migration of Pd atoms along the symmetric Σ7 [-111] tilt grain boundary on the (321) plane in fcc Au
functional: r2SCAN
remark: this method missed its lab check; may depend on the cell's width
migration energy of the substitutional palladium–gold vacancy complex along [1-45]: 0.67 eV
palladium interstitial or interstitialcy migration barrier in the [-111] direction: 0.59 eV